Computed values

crystal	space group	case	functional	remark	result
Ru5V3	Pbam	-	vdW-DF-C09	doubtful: it includes the strain energy of another functional's geometry	formation energy -0.2 eV per atom
(11-20)-oriented Sn2Pd3Mg2 surface	R3m	9.0 Å thin film	PBEsol	-	surface energy 1.0 J/m²